DFT results

Formula & Functional & Al-I bond length in the transition state (breaking bond) [angstrom] & Rigid-slab imaginary frequency at the first-order saddle point, given as a positive number [cm⁻¹] & net Bader charge of the adsorbate at the transition state [e] & ZPE difference between transition state and initial state [eV] \\
\hline
reaction AlCpI* → Al(Cp)* + I* on Al-terminated Al3Ta(110) & rev-vdW-DF2 & 3.67 & 31 & -0.54 & 0.00 \\
decomposition AlFI$_{3}$* → AlFI$_{2}$* + I* over Al-terminated γ-TiAl(110) & rev-vdW-DF2 & 2.72 & 58 & -1.03 & -0.01 \\
loss of one I atom from adsorbed AlClI$_{2}$ to the surface, forming AlClI* and I*, on Al-terminated CuAl$_{2}$(001) (θ phase) & rev-vdW-DF2 & 3.50 & 47 & -1.29 & -0.01 \\
loss of one I atom from adsorbed AlFI$_{2}$ to the surface, forming AlFI* and I*, on Al-terminated Al$_{3}$Ti(110) & rev-vdW-DF2 & 3.38 & 23 & -1.33 & -0.01 \\